DFT results

When tetragonal sodium tetrahydridoborate (P4₂/nmc, no. 137) is calculated with r2SCAN+rVV10, the calculated VBM–CBM gap is 6.74 eV. We ran r2SCAN+U on triclinic CaFe₂WSb(PO₄)₆ (P1, no. 1) and found that its calculated VBM–CBM gap is 1.60 eV. When cubic Ac₃Au₃Sb₄ (I4̄3d, no. 220) is calculated with DFT-HSE06, the calculated VBM–CBM gap is 0.95 eV. When rhombohedral Al₅Rh₃O₁₂ (R3, no. 146) (start: r²SCAN) is calculated with GW (G0W0@r2SCAN), the calculated VBM–CBM gap is 3.59 eV. When trigonal Ba₂ZrNbO₆ (P3̄, no. 147) is calculated with DD-r2SCANH with spin-orbit coupling, the calculated VBM–CBM gap is 2.05 eV. When trigonal Cs₅Y₆CuSe₆S₆ (P321, no. 150) is calculated with DFT-HSE06, the calculated VBM–CBM gap is 2.21 eV. When tetragonal CuBe₂GaTe₄ (I4̄2m, no. 121) is calculated with HSE06+D3, the calculated VBM–CBM gap is 1.53 eV. We ran DFT-r2SCAN on trigonal MgPa₂O₆ (P3̄1m, no. 162) and found that its calculated VBM–CBM gap is 3.26 eV. When xenotime-type scandium orthoarsenate is calculated with G0W0 with spin-orbit coupling, the calculated VBM–CBM gap is 6.88 eV. When monoclinic Li₂Mg₃BeIn₂Te₈ (C2, no. 5) is calculated with DFT-HSE06, the calculated VBM–CBM gap is 2.62 eV. We ran DFT-HSE06 on tetragonal strontium oxyorthosilicate (Sr₃SiO₅) (P4/ncc, no. 130) and found that its calculated VBM–CBM gap is 5.56 eV. When wurtzite-derived cadmium germanium nitride is calculated with DFT-HSE06, the calculated VBM–CBM gap is 2.28 eV. When monoclinic In₈Ga₂₄BiP₃₁ (Cm, no. 8) is calculated with r2SCANh, the calculated VBM–CBM gap is 1.00 eV. When InAs3O9 (P-1) is calculated with DFT-HSE06, the calculated VBM–CBM gap is 4.89 eV. We ran DFT-HSE06 on triclinic Tl₄Al₂SiTe₂S₅ (P1̄, no. 2) and found that its calculated VBM–CBM gap is 1.22 eV. We ran DFT-HSE06 on KTlI4 (I4mm) and found that its calculated VBM–CBM gap is 2.11 eV.